## ordered Ga0.875Al0.125As (F-43m), Mo_Al center, atomically ordered alloy
r²SCAN results
remark: this charge state isn't settled
distance from the Mo atom to its nearest neighbour, As (charge 0): 2.49 Å
displacement of the Mo atom from the lattice site (charge 0): 0.07 Å